Calculated properties

Cd₃PbS₂Se₂ in I4/mmm / r2SCAN (remark: doubtful: the cell and its end members may not have kept one structure) / energy of mixing from Pb2SSe and Cd2SSe in the P4/mmm structure 22.07 meV/atom
CdPbSSe in I4̄m2 / SevenNet-l3i5 (machine-learned potential) (remark: doubtful: the cell and its end members may not have kept one structure) / energy of mixing from Pb2SSe and Cd2SSe in the P4/mmm structure 9.171 meV/atom